Computed values

Task: estimate the HISS result for a Ga-site vacancy near the interface of Al₂O₃ on GaAs(001) terminated by Ga (6.1 Å into the GaAs from interface 1, the upper cation-terminated (001) face of GaAs against Al2O3, at a site bonded to 4 As) (remark: one site in one model; shallow levels aren't counted; the defect moves or rebonds away from this site).
Answer: equilibrium trap charge state with the Fermi level at Ev of GaAs 1 e and stable defect charge state at EF = EC of GaAs -3 e